{"formula": "hydroxylated α-cristobalite SiO2(101) (single silanols, 4.9 OH/nm²)", "case": "band of the O-H stretch of OH bonded to Zn (one mode per cell) at the reacting site before the step Zn-O-H* + HfCl4 → Zn-O-HfCl3* + HCl (earlier: ZnMe2 binds at O-H and loses Me as CH4, then H2O replaces the grafted group's Me with OH, releasing CH4), 1.6 nm² cell", "xc": "r²SCAN+rVV10", "remark": "not checked against measurements", "surface-normal component of the infrared intensity per cell [km/mol]": 4.1}